Computed values

TaTiSi2 (P21/m), 4 + 4 superlattice
functional: MACE-MPA-0 (machine-learned potential)
volume: 14.9 A^3/atom

Fe2SiSe (Cmcm)
functional: SevenNet-l3i5 (machine-learned potential)
remark: doubtful: it relaxed to a cell whose proportions differ from the given one's by over 8%
G_H: 41.82 GPa
isotropic Young's modulus in the Voigt–Reuss–Hill (VRH) scheme: 112.6 GPa
ω_max(Γ) of the simulation cell: 589.0 cm⁻¹
ν (Hill average): 0.346
longitudinal sound velocity v_l (polycrystalline): 5.361 km s⁻¹
transverse wave speed c_T in a polycrystalline solid: 2.601 km s⁻¹